* MnLiNaTe2 [P3m1]: DFT (r2SCAN) volume 27.2 Å³ per atom
* arsenic trioxide [R3m]: HSE06+D3 calculated least direct gap 4.45 eV, density 3.72 g/cm³, energy above competing phases 81 meV/atom; vs experiment: As2O3 (monoclinic, P21/c): band gap 4.0 eV; As2O3 (phase not stated): density 3860 kg/m³ (293 K)
* Cs4SrV2O8 [R-3m]: DFT-PBE magnetic moment 0.00 μB per atom
* Pt3Cu2O8 [C2/m]: DFT (r2SCAN) formation energy -0.58 eV per atom
* PtRhYSi2 [P4/nmm]: DFT (r2SCAN) magnetic moment 0.00 μB per atom
* Rb6O2Br4 [C2/c]: DD-r²SCANH with spin-orbit coupling excess of the least direct gap over the band gap by DD-r2SCANH 0.01 eV
* Mn3LiAsTe2 [P2_1/m]: DFT (r2SCAN) largest atomic moment 4.11 μB, magnetisation 0.00 T, lead of parallel spins over the best other order -365 meV per magnetic atom
* Pb2Mn7O9 [Imm2]: r²SCAN+U density 5.70 g/cm³, energy above competing phases 30 meV/atom